According to CCSD(T)//ωB97X-D3(BJ), the gas-phase ion-pair formation e⁻ + InMe3(NHMe2) → InMe3⁻ + HNMe2⁺ + e⁻ (remark: not checked against measurements) has a thermodynamic energy threshold E_thr at 0 K of 8.88 eV.

According to HSE06 ΔSCF, an O atom (bonded to 3 Hf at 2.08 to 2.12 Å; 3.1 Å from the defect's centre; 2.4 Å into the amorphous HfO2 from the interface) at a Si dangling bond (backed by three Si) with added F (charge 0; 0.1 Å into the amorphous HfO2 from the interface) in a stack of HfO2 on Si(001) (remark: atoms' shifts narrowly missed their lab check; one small model of the interface) has an O 1s chemical shift relative to the same atom in the absence of the defect of -0.04 eV.

At the RPBE//rev-vdW-DF2 level, the cyclic adsorbate cyclo[C(O)CCHCHCCCH2CH2] on an Ir(100) slab (remark: the same calculation in rev-vdW-DF2 missed its lab check) shows a formation energy relative to H2O(g), CH4(g) and H2(g) of 10.41 eV.

According to RPBE on r2SCAN geometries, vacancy-mediated Sc diffusion in cubic zirconium mononitride (ZrN) (Fm-3m) (substituting for Zr, as a complex with a vacant Zr site) (remark: the same calculation in r2SCAN missed its lab check) has a Q at fixed vacancy concentration of 4.13 eV.

According to r2SCAN+rVV10, B1 CaO with 8 substitutional Zn on the Ca sublattice per 16-formula-unit supercell (single quasirandom supercell with P1 symmetry at zero stress, pseudocubic axes a, b, c from shortest to longest) (remark: this method missed its lab check) has an ω_soft (E ∥ a) of 35 cm^-1, a soft-mode frequency ω_s in the b direction of 35 cm^-1, a soft-mode frequency along the c axis of 280 cm^-1, a proportion of the ionic dielectric response along a arising from the soft phonon of 0.55, a soft-mode fraction of the ionic dielectric constant along b of 0.11 and a proportion of the ionic dielectric response along c arising from the soft phonon of 0.13.

According to binary-encounter-Bethe (BEB) theory on G0W0 levels//ωB97X-D3(BJ), gaseous AlCl2(OH) (name: dichloro(hydroxo)aluminium) (remark: not checked against measurements) has an electron energy at the peak of the ionisation cross section of 73 eV.

According to rev-vdW-DF2 in Quantum ESPRESSO on VASP's geometries, boron phosphide stacked AbA Ba on WSSe whose S, W and Se planes run from the bottom up (stacking listed bottom to top, anions in uppercase, layers strained to a common in-plane lattice constant) (remark: not checked against measurements; a Janus layer's step is sensitive to this code's pseudopotentials) has an electrostatic potential difference (vacuum above minus vacuum below) of 712.8 mV.

At the transition-state theory on HSE06-D3(BJ)//r2SCAN+rVV10 with a ωB97M-V cluster correction level, the etch step (*O)SiF3 + CF2(g) → SiF3-CF2-*O (CF2 inserting into the Si-O back bond; once the site has reacted with 2 HF) on amorphous SiO2 with a surface F coverage of 4.1 nm⁻² (initial-state d(Si–F) = 1.56, 1.57, 1.57 Å, d(Si–O) = 1.60 Å, broken bond 1.60 Å, 1.45 nm² surface cell) (remark: r2SCAN+rVV10 missed its lab check on barriers; one patch of a glass that a learned potential made; one site of one small amorphous model; the surface is metastable, as it has a lower form) shows a log₁₀ of the barrier-crossing rate (s⁻¹ per free site) from the gas phase at 25 °C and 1 Torr of -17.0, a log₁₀ of the barrier-crossing rate (s⁻¹ per free site) from the gas phase at 250 °C and 1 Torr of -9.8, a log₁₀ of the barrier-crossing rate (s⁻¹ per free site) from the gas phase at 600 °C and 1 Torr of -5.9, a base-10 logarithm of the first-order rate constant in s⁻¹ for reaction of the adsorbed reactant at 25 °C of -10.3 and a base-10 logarithm of the first-order rate constant in s⁻¹ for reaction of the adsorbed reactant at 250 °C of -2.0.

At the RPBE on rescaled r2SCAN geometries level, interstitial O in NbN (P-6m2) (most stable site, O next to 3 Nb and 6 N, O taken from H2O with release of H2) (remark: not checked against measurements) shows an E_sol (no ZPE) of 3.04 eV and a solution energy including r2SCAN zero-point energy of 2.87 eV.

According to DD-PBE0 on HSE06 geometries, an Y_Al center in 2H-aluminium nitride (Q = +1, S = 1/2, point group ~Cs) has a net unpaired spin on all aluminum atoms combined of -0.01 electrons, a net unpaired spin on all nitrogen atoms combined of 0.95 electrons and a net unpaired spin on all yttrium atoms combined of 0.05 electrons.

According to r2SCAN, the P_Te–P_Te center in zinc blende cadmium(II) telluride (F-43m) (charge +1, C2v symmetry, local vibrational mode: the 4th highest of 5, shared by the defect's P and P) has a harmonic vibrational wavenumber of 227 cm^-1.

According to PBE0-D3(BJ)/SMD//B3LYP-D4, the formation of SiF3(OP(O)(OH)2) and SiF3(OH) from SiF3(OSiF3) and H3PO4 in water (non-ionized species at 1 mol·L⁻¹ in pure water, solvent not modeled explicitly) (remark: checked against only a few measurements) has a Δ_rG(25 °C) of 9.4 kJ/mol.